Calculated properties

Formula & Case & Functional & Remark & Surface energy σ [J/m2] \\
\hline
CuPt-ordered GaAlAs2 & (11-20) slab, 18.0 Å slab & r²SCAN & doubtful: it includes the strain energy of another functional's geometry & 0.81 \\